| Compound | Symmetry | Functional | Result |
|---|---|---|---|
| Pb2MgWO6 | Fm-3m | a calculation of effective masses (r2SCAN on HSE06's structure, without spin-orbit coupling) | lowest hole effective mass in any crystal direction 0.53 m_e; highest hole effective mass in any crystal direction 0.53 m_e; vertical energy spacing from the valence band edge to the next band below 0.21 eV; minimum CB to CB+1 separation ΔE_min around the CBM 0.00 eV; minimum splitting between the top two valence bands near the VBM 0.12 eV |
| monoclinic lithium tin oxide Li8SnO6 | #8 | a calculation of effective masses (r2SCAN on HSE06's structure, without spin-orbit coupling) | lowest hole effective mass in any crystal direction 2.22 m_e; highest hole effective mass in any crystal direction 12.31 m_e; vertical energy spacing from the valence band edge to the next band below 0.13 eV; minimum CB to CB+1 separation ΔE_min around the CBM 3.63 eV; minimum splitting between the top two valence bands near the VBM 0.00 eV |
| MgGa2GeN4 | I-42m | a calculation of effective masses (r2SCAN on HSE06's structure, without spin-orbit coupling) | lowest hole effective mass in any crystal direction 1.05 m_e; highest hole effective mass in any crystal direction 1.15 m_e; vertical energy spacing from the valence band edge to the next band below 0.06 eV; minimum CB to CB+1 separation ΔE_min around the CBM 1.13 eV; minimum splitting between the top two valence bands near the VBM 0.00 eV |
| Y2TeO6 | P321 | a calculation of effective masses (r2SCAN on HSE06's structure, without spin-orbit coupling) | lowest hole effective mass in any crystal direction 6.11 m_e; highest hole effective mass in any crystal direction 8.36 m_e; vertical energy spacing from the valence band edge to the next band below 0.17 eV; minimum CB to CB+1 separation ΔE_min around the CBM 0.17 eV; minimum splitting between the top two valence bands near the VBM 0.02 eV; energy of the lowest opposite-spin conduction state above the conduction band minimum 0.00 eV |
| rhombohedral TaBiBa2O6 | - | a calculation of effective masses (r2SCAN on HSE06's structure, without spin-orbit coupling) | lowest hole effective mass in any crystal direction 0.41 m_e; highest hole effective mass in any crystal direction 0.54 m_e; vertical energy spacing from the valence band edge to the next band below 1.93 eV; minimum CB to CB+1 separation ΔE_min around the CBM 0.36 eV; minimum splitting between the top two valence bands near the VBM 1.50 eV; energy of the lowest opposite-spin conduction state above the conduction band minimum 0.00 eV |
| cubic HfSrBaGeO6 | #216 | a calculation of effective masses (r2SCAN on HSE06's structure, without spin-orbit coupling) | lowest hole effective mass in any crystal direction 1.95 m_e; highest hole effective mass in any crystal direction 1.95 m_e; vertical energy spacing from the valence band edge to the next band below 0.00 eV; minimum CB to CB+1 separation ΔE_min around the CBM 0.56 eV; minimum splitting between the top two valence bands near the VBM 0.00 eV |
| CuInGe2P4 | Pc | DFT-r2SCAN | lowest hole effective mass in any crystal direction 0.26 m_e; highest hole effective mass in any crystal direction 0.93 m_e; hole density-of-states effective mass 0.60 m_e; vertical energy spacing from the valence band edge to the next band below 0.07 eV; minimum splitting between the top two valence bands near the VBM 0.03 eV; depth of the highest opposite-spin valence state below the valence band maximum 0.00 eV |
| Sr2GaSbO6 | I4/m | a calculation of effective masses (r2SCAN on HSE06's structure, without spin-orbit coupling) | lowest hole effective mass in any crystal direction 1.05 m_e; highest hole effective mass in any crystal direction 2.62 m_e; vertical energy spacing from the valence band edge to the next band below 0.00 eV; minimum CB to CB+1 separation ΔE_min around the CBM 3.83 eV; minimum splitting between the top two valence bands near the VBM 0.00 eV |
| monoclinic ordered Sn0.5Ge0.5I2 | #6 | a calculation of effective masses (r2SCAN on HSE06+D3's structure, without spin-orbit coupling) | lowest hole effective mass in any crystal direction 0.30 m_e; highest hole effective mass in any crystal direction 1.09 m_e; vertical energy spacing from the valence band edge to the next band below 0.73 eV; minimum CB to CB+1 separation ΔE_min around the CBM 0.37 eV; minimum splitting between the top two valence bands near the VBM 0.63 eV; energy of the lowest opposite-spin conduction state above the conduction band minimum 0.00 eV |
| cubic cesium thallium aluminum hydride Cs2TlAlH6 | #225 | a calculation of effective masses (r2SCAN on HSE06's structure, without spin-orbit coupling) | lowest hole effective mass in any crystal direction 0.40 m_e; highest hole effective mass in any crystal direction 0.40 m_e; vertical energy spacing from the valence band edge to the next band below 1.08 eV; minimum CB to CB+1 separation ΔE_min around the CBM 1.98 eV; minimum splitting between the top two valence bands near the VBM 0.99 eV; larger of the average electron and hole effective masses in r2SCAN 0.55 m_e |
| monoclinic Li8GeO6 | #5 | a calculation of effective masses (r2SCAN on HSE06's structure, without spin-orbit coupling) | lowest hole effective mass in any crystal direction 1.80 m_e; vertical energy spacing from the valence band edge to the next band below 0.33 eV; minimum CB to CB+1 separation ΔE_min around the CBM 1.47 eV; minimum splitting between the top two valence bands near the VBM 0.24 eV |
| tetragonal potassium hafnium nitride KHf2N3 | #139 | a calculation of effective masses (r2SCAN on HSE06's structure, without spin-orbit coupling) | lowest hole effective mass in any crystal direction 0.47 m_e; highest hole effective mass in any crystal direction 1.34 m_e; vertical energy spacing from the valence band edge to the next band below 0.00 eV; minimum CB to CB+1 separation ΔE_min around the CBM 1.65 eV; minimum splitting between the top two valence bands near the VBM 0.00 eV |